free-standing (001) slab of monoclinic (P21/c) Hf₀.₅Zr₀.₅O₂ with 6 cation layers, layer-ordered Hf/Zr, (2×1) surface cell, no adsorbates, 2 Sm on Hf sites with 1 O vacancy per 53 Å² cell, dopants one cation layer below the surface on the face with the lower pre-doping vacuum level
functional: r2SCAN+rVV10
remark: this method missed its lab check; includes a rearrangement of a face with the dopants in the middle
E_seg (vs. film center, < 0 favorable): 0.080 eV per Sm